DFT results

Compound, Space group, Case, Method, Result
orthorhombic CoRu, "Pmma, no. 51", "double counting: fixed, bands: pbesol, kelvin: 600", PBEsol+DMFT at 600 K with a fixed double counting, resistivity's change with a tenth of the assumed scattering rate 69 %
rhombohedral Mn3Fe2, "R-3m, no. 166", -, r2SCAN+DMFT at 600 K with a fixed double counting, resistivity's change with a tenth of the assumed scattering rate 4 %; paramagnet's power factor at 600 K by DMFT 0.0 μW/(cm K²); paramagnet's electronic thermal conductivity at 600 K by DMFT 12.4 W/(m K)
orthorhombic Mn2FeSn3, "Cmmm, no. 65", -, r2SCAN+DMFT at 600 K with a fixed double counting, resistivity's change with a tenth of the assumed scattering rate 4 %; paramagnet's power factor at 600 K by DMFT 0.6 μW/(cm K²); electrons' thermal conductivity at 600 K by DMFT 6.67 W/(m K)
tetragonal Fe7Co4Ga, "P4/mmm, no. 123", "double counting: fixed, bands: r2scan, kelvin: 600", r2SCAN+DMFT at 600 K with a fixed double counting, resistivity's change with a tenth of the assumed scattering rate 5 %; paramagnet's power factor at 600 K by DMFT 0.3 μW/(cm K²); paramagnet's electronic thermal conductivity at 600 K by DMFT 13.5 W/(m K)